Simulation summary

We ran DFT-HSE06 on La3NiAg2 (space group P4/mmm, #123) and found that its formation energy is -0.24 eV per atom. We ran MACE-MPA-0 (machine-learned potential) on Nb3Ru4Cu (space group I4/mmm, #139) and found that its formation energy is -0.18 eV per atom. We ran MACE-MPA-0 (machine-learned potential) on AgInTe2O8 (space group C2/m) and found that its formation energy is -1.01 eV per atom. When Mg4CdZnO6 (space group Pm, #6) is calculated with DFT-r2SCAN, the formation energy is -2.27 eV per atom. We ran RPA@r²SCAN on ZrSnO4 (space group I-4m2, #119) and found that its formation energy is -2.71 eV per atom. When Ru2CuZn (space group P4mm, #99) is calculated with DFT (LDA), the formation energy is -0.03 eV per atom. When KZnAs (space group P63/mmc, #194) is calculated with GAM, the formation energy is -0.28 eV per atom. We ran DFT-PBEsol on HfZrCr2Mo2 (space group Imm2, #44) and found that its formation energy is -0.09 eV per atom.